Computed values

Crystal & Symmetry & Case & Theory & Remark & Result \\
\hline
ordered W$_{0.25}$Mo$_{0.75}$S$_{2}$ & P$\bar{6}$m2 & -0.75% uniaxial strain along [11-20] & DFT-r2SCAN & - & hole effective mass m$_{h}$* harmonically averaged over directions 0.700 m0 \\
Zn$_{10}$SSe$_{8}$Te & Cm & -2% biaxial strain in the (001) plane & PBE+D3(BJ) & doubtful & hole effective mass m$_{h}$* harmonically averaged over directions 0.317 m0 \\
InGaAl3As5 & Imm2 & - & revPBE+D3(BJ) & - & hole effective mass m$_{h}$* harmonically averaged over directions 0.181 m0 \\
cubic perovskite yttrium orthoaluminate & Pm$\bar{3}$m & at 7.5 GPa & LDA (VWN) & - & hole effective mass m$_{h}$* harmonically averaged over directions 0.758 m0 \\
Pb3Zr2S7 & I4/mmm & - & DFT-r2SCAN & doubtful & hole effective mass m$_{h}$* harmonically averaged over directions 0.885 m0 \\
BiSbTe$_{3}$ & - & ultrathin sheet & DFT-PBE & - & hole effective mass m$_{h}$* harmonically averaged over directions 0.475 m0 \\
barium calcium hafnium oxide BaCaHf$_{2}$O$_{6}$ & P4/mmm & - & vdW-DF-cx & - & hole effective mass m$_{h}$* harmonically averaged over directions 1.221 m0 \\
yttrium aluminum nitride Y$_{2}$AlN$_{3}$ & C2/m & - & DFT-r2SCAN & - & hole effective mass m$_{h}$* harmonically averaged over directions 0.376 m0 \\
LuAl3O6 & R3 & - & WC & - & hole effective mass m$_{h}$* harmonically averaged over directions 2.363 m0 \\
Sn2Ge2SeTe3 & Cm & +1.5% uniaxial strain along [001], other dimensions held & DFT-r2SCAN & - & hole effective mass m$_{h}$* harmonically averaged over directions 0.307 m0 \\
CsInSeTe & Fmmm & - & DFT-PBE & - & hole effective mass m$_{h}$* harmonically averaged over directions 0.574 m0 \\
BaSnCO & P3m1 & on the lattice of PbSnCO & rev-vdW-DF2 & - & hole effective mass m$_{h}$* harmonically averaged over directions 1.476 m0 \\
Pb$_{4}$Mg$_{2}$Se$_{4}$TeS & Amm2 & - & DFT-PBEsol & - & hole effective mass m$_{h}$* harmonically averaged over directions 0.178 m0 \\
yttrium aluminum indium nitride Y$_{2}$AlInN$_{4}$ & I$\bar{4}$m2 & - & MS2 & - & hole effective mass m$_{h}$* harmonically averaged over directions 0.790 m0 \\
In6Se5S & - & sheet, +2% uniaxial strain along a shortest lattice vector, other dimensions held & DFT-r2SCAN & doubtful & hole effective mass m$_{h}$* harmonically averaged over directions 7.198 m0 \\
lithium scandium niobium nitride Li$_{4}$ScNbN$_{4}$ & P2/m & - & DFT-r2SCAN & - & hole effective mass m$_{h}$* harmonically averaged over directions 0.484 m0 \\
ordered W$_{0.5}$Mo$_{0.5}$O$_{3}$ & P4cc & -0.75% biaxial strain in the (001) plane & DFT (LDA) & doubtful & hole effective mass m$_{h}$* harmonically averaged over directions 1.261 m0 \\
yttrium gallium aluminum nitride YGaAl$_{2}$N$_{4}$ & P3m1 & on the lattice of ScGaAl2N4 & WC & - & hole effective mass m$_{h}$* harmonically averaged over directions 0.788 m0 \\
cubic barium titanate & Pm$\bar{3}$m & -2.4% uniaxial strain along [110] & TPSS & doubtful & hole effective mass m$_{h}$* harmonically averaged over directions 1.165 m0 \\
sulfuric acid & P2$_{1}$2$_{1}$2$_{1}$ & - & r²SCAN+D3(BJ) & doubtful & hole effective mass m$_{h}$* harmonically averaged over directions 4.747 m0 \\
Sn2SeTe & - & sheet, +3% biaxial strain in its plane & DFT-r2SCAN & - & hole effective mass m$_{h}$* harmonically averaged over directions 0.124 m0; energy relative to the unstrained structure 15.05 meV/atom; average in-plane stress σ$_{2D}$ (+ tensile, − compressive) 1.333 N/m \\
alpha-BeI2 & Ibam & - & PBE+D3 & doubtful & hole effective mass m$_{h}$* harmonically averaged over directions 0.727 m0 \\
cubic strontium titanate & Pm$\bar{3}$m & - & DFT-PBE & doubtful & hole effective mass m$_{h}$* harmonically averaged over directions 1.191 m0 \\
MgCdGe2P4 & I-4 & +2.4% biaxial strain in the (001) plane, other dimensions held & DFT-PBEsol & - & hole effective mass m$_{h}$* harmonically averaged over directions 0.205 m0; energy relative to the unstrained structure 11.70 meV/atom; average in-plane stress (σ$_{xx}$ + σ$_{yy}$)/2 (tensile > 0) 3.467 GPa \\
lanthanum hafnium tantalum oxide LaHf$_{2}$TaO$_{8}$ & I$\bar{4}$ & - & DFT-r2SCAN & doubtful & hole effective mass m$_{h}$* harmonically averaged over directions 2.196 m0 \\
La$_{4}$N$_{2}$S$_{3}$ & Pnnm & - & vdW-DF-cx & - & hole effective mass m$_{h}$* harmonically averaged over directions 1.148 m0 \\
ferroelectric orthorhombic hafnium oxide & - & -0.75% biaxial strain in the (001) plane & DFT-PBE & - & hole effective mass m$_{h}$* harmonically averaged over directions 1.918 m0; energy relative to the unstrained structure 1.948 meV/atom; average in-plane stress (σ$_{xx}$ + σ$_{yy}$)/2 (tensile > 0) -3.442 GPa \\
NaH$_{2}$N & P4$_{2}$/ncm & - & optB88-vdW & doubtful & hole effective mass m$_{h}$* harmonically averaged over directions 2.511 m0 \\
barium lead zirconium oxide BaPbZr$_{2}$O$_{6}$ & Fm$\bar{3}$m & - & DFT-PBEsol & doubtful & hole effective mass m$_{h}$* harmonically averaged over directions 1.472 m0 \\
cesium cadmium lead bromide Cs$_{2}$CdPbBr$_{6}$ & Fm$\bar{3}$m & -2% biaxial strain in the (001) plane & DFT-PBE & - & hole effective mass m$_{h}$* harmonically averaged over directions 0.469 m0 \\
mercury tin fluoride Hg$_{2}$SnF$_{6}$ & P$\bar{3}$1m & - & DFT-PBE & - & hole effective mass m$_{h}$* harmonically averaged over directions 0.852 m0; modulus of rigidity (Hill average) 12.43 GPa; isotropic Young's modulus in the Voigt–Reuss–Hill (VRH) scheme 34.56 GPa; elastic constant C$_{11}$ 82.68 GPa; elastic constant C$_{12}$ 58.21 GPa; elastic constant C$_{13}$ 47.74 GPa \\
magnesium mercury zinc sulfide MgHg$_{3}$Zn$_{4}$S$_{8}$ & Pm & +2.25% uniaxial strain along [100] & DFT (LDA) & - & hole effective mass m$_{h}$* harmonically averaged over directions 0.255 m0 \\